Calculated properties

As1 Na1 Ni1 O4 (R$\bar{3}$) was studied in r2SCAN+U, where its ΔE$_f$ equals -1.6 eV atom⁻¹.